First-principles data

compound  theory  remark  migration barrier of the interstitial C (along [-111]) [eV]  migration barrier of the interstitial C (along [1-45]) [eV]
intergranular diffusion of C in fcc Ir along the (321)[-111] symmetric tilt CSL boundary (Σ7)  RPBE  the same calculation in r2SCAN missed its lab check  0.65  1.05